Calculated properties

r2SCAN meta-GGA run on Ti2BN (P-3m1) (remark: the magnetic order is undecided) finished: total magnetic moment per atom = 0.1 μ_B/atom
r2SCAN meta-GGA run on Gd8Y4Al17Si3O45N3 (P1) (remark: the magnetic order is undecided) finished: total magnetic moment per atom = 0.0 μ_B/atom
r2SCAN meta-GGA run on Bi3VO7 (P-1) finished: total magnetic moment per atom = 0.0 μ_B/atom
r2SCAN meta-GGA run on rubidium aluminium tungstate (P-3m1) finished: total magnetic moment per atom = 0.0 μ_B/atom
DFT (PBEsol) run on Hf6Sn3C4 (P-6m2) finished: total magnetic moment per atom = 0.0 μ_B/atom
r2SCAN meta-GGA run on Ba2Mg4Cu6Si3 (R-3m) (remark: the magnetic order is undecided) finished: total magnetic moment per atom = 0.0 μ_B/atom
r2SCAN meta-GGA run on Fe2Co2NiAl5 (R3m) (remark: the magnetic order is undecided) finished: total magnetic moment per atom = 0.0 μ_B/atom
r2SCAN+rVV10 run on Li4Ca4Sb3As (P-62m) finished: total magnetic moment per atom = 0.0 μ_B/atom